Simulation summary

formula	system	functional	remark	saturation coverage, until sites run out or further molecules gain over 0.7 eV less than the first [molecules per nm²]
monoclinic HfO2(-111) hydroxylated to 2.3 OH/nm² at terminal sites and 2.3 OH/nm² at bridging sites	inhibitor layer of butanethiol (bound by BuSH + OH* → C4H9S* + H2O), slab cell with a surface area of 1.31 nm²	optB88-vdW//r²SCAN+rVV10	r2SCAN+rVV10 missed its lab check on layers' densities and losses; the full layer is unfavourable at 200 °C and 100 Pa	3.8